{"compound": "Σ27(552) grain boundary in Mo with O in hole 3 and its roomy atom taken out and S for its tight atom", "method": "PET-MAD (a learned potential)", "segregation energy normalized by the number of defects [eV]": -1.92, "grain boundary expansion [Å]": 0.904}
{"compound": "a-Ni0.50Si0.50/Si interface model 1 with B_Si in plane 2 (site 2, 4 Si in the first shell)", "method": "PET-MAD (a learned potential, unrelaxed)", "energy change on segregation from the bulk [eV]": 0.0294}
{"compound": "C in a void on the film side of the a-Ti0.50Si0.50/Si interface (sample 17, site 3, coordinated by 3 Ti and 3 Si)", "method": "DFT-r2SCAN", "volume expansion caused by the dopant [Å^3]": 0.211, "remaining energy difference once the dopant is removed [eV]": 0.00030, "magnitude of the volume change remaining once the dopant is removed [Å^3]": 0.043}
{"compound": "Ru (10-12) GB decorated with S on the contracted substitutional site", "method": "r2SCAN (CP2K, on a learned potential's structure)", "area-specific resistance (ASR) [fΩ m²]": 0.5858}